First-principles data

At the DFT-PBE level, a neutral Ca-site vacancy in AgCaAs (space group P31m) (27 atoms per supercell, pure elements as reference) shows a defect formation energy of 3.5 eV.